| compound | case | functional | remark | result |
|---|---|---|---|---|
| free-standing ZrO2 slab (parent phase: tetragonal P42/nmc, orientation: (001), cation layers: 2) | indexed on a 3.6 × 3.6 × 5.2 Å cell, with 2 H2O taken up on each face per 26 Å² cell | HSE06 on r2SCAN+rVV10 geometries | not checked against measurements; it may have no barrier to the lower form; only metastable | ΔE vs. bulk m-phase (P21/c) and free H2O at 0 K 188.6 meV per cation |
| non-crystalline Si2N2O with functional groups at areal densities of 1.7 nm⁻² (NH2), 3.4 nm⁻² (OH) and 3.4 nm⁻² (NH) | etch step (*N)(*O)2Si(NH2) + HF(g) + HF(g) → (*N)(*O)SiF(NH2) + *OH + HF(g) (HF breaking the Si-O back bond, with a second HF as the proton's relay), at the Si that starts bonded to O at 1.63, O at 1.64, N at 1.71 and N at 1.72 Å, whose 1.63 Å bond breaks, 1.18 nm² cell | HSE06-D3(BJ)//r2SCAN+rVV10 | one patch of a glass that a learned potential made; one site of one small amorphous model; the surface is metastable, as it has a lower form | calculated initial thin-slab band gap including surface states 5.19 eV; highest occupied orbital energy of the initial slab on the absolute vacuum scale -6.25 eV; LUMO level of the slab before the etch step (E_vac = 0) -1.06 eV |